Calculated properties

Calculations on the (100) surface of NiAu5 (C2/m) (13.1 Å film) with r2SCAN yield a nearest-neighbor distance averaged over all atoms of 2.689 Å, a height difference between the highest and lowest nuclei in the film of 11.69 Å and a smallest interatomic separation of 2.625 Å. Calculations on the (100) surface plane of Al2 S3 (C2/m) (t_film = 7.4 Å) with HSE06 yield a nearest-neighbor distance averaged over all atoms of 2.271 Å, a height difference between the highest and lowest nuclei in the film of 5.345 Å and a smallest interatomic separation of 2.238 Å. Calculations on the (100) surface plane of Sc1 W1 (P4/nmm) (t_film = 11.2 Å) with r2SCAN yield a nearest-neighbor distance averaged over all atoms of 2.718 Å, a height difference between the highest and lowest nuclei in the film of 9.781 Å and a smallest interatomic separation of 2.488 Å. Calculations on the (010) surface of Y8Zn2In (C2/m) (7.7 Å film) with r2SCAN yield a nearest-neighbor distance averaged over all atoms of 3.025 Å, a height difference between the highest and lowest nuclei in the film of 5.751 Å and a smallest interatomic separation of 2.973 Å. With r2SCAN, we obtain for the (11-20) surface plane of As1 Ga2 In2 N3 (P3m1) (t_film = 5.3 Å) a nearest-neighbor distance averaged over all atoms of 2.006 Å, a height difference between the highest and lowest nuclei in the film of 4.646 Å and a smallest interatomic separation of 1.835 Å. Calculations on a (10-11) film of Au4 Ga2 In1 (approximately 11 Å thick, indexed in the ordered unit cell, with Al on the outermost Ga sites) with PBEsol yield a nearest-neighbor distance averaged over all atoms of 2.578 Å, a vertical distance between the top and bottom atoms of 8.567 Å and a substituent–host NN distance in the slab of 2.432 Å. With PBEsol, we obtain for the (001) surface of Ruddlesden-Popper Sr2TiO4 (I4/mmm) (12.5 Å film) a nearest-neighbor distance averaged over all atoms of 2.121 Å, a height difference between the highest and lowest nuclei in the film of 10.21 Å and a smallest interatomic separation of 1.938 Å. Calculations on a (111) film of V (~8 Å thick, outermost V replaced by W) with PBEsol yield a nearest-neighbor distance averaged over all atoms of 2.440 Å, a vertical distance between the top and bottom atoms of 6.340 Å and a substituent–host NN distance in the slab of 2.375 Å. Calculations on a (100) film of Al7 Ca3 Mg2 (approximately 14 Å thick, indexed in the ordered unit cell, with Cd on the outermost Al sites) with PBEsol yield a nearest-neighbor distance averaged over all atoms of 2.877 Å. With r2SCAN, we obtain for the (11-20) surface plane of Al3 Co1 Ni2 Ru2 (R3m) (t_film = 6.1 Å) a nearest-neighbor distance averaged over all atoms of 2.470 Å, a height difference between the highest and lowest nuclei in the film of 4.274 Å and a smallest interatomic separation of 2.415 Å. Calculations on a (100) film of Ni2 Si1 (~8 Å thick, outermost Ni replaced by Co) with PBEsol yield a nearest-neighbor distance averaged over all atoms of 2.243 Å, a vertical distance between the top and bottom atoms of 6.927 Å and a substituent–host NN distance in the slab of 2.266 Å. Calculations on the (110) surface plane of C6 Mo2 Ti3 W1 (C2/m) (t_film = 8.6 Å) with r2SCAN yield a nearest-neighbor distance averaged over all atoms of 2.028 Å, a height difference between the highest and lowest nuclei in the film of 7.823 Å and a smallest interatomic separation of 1.919 Å.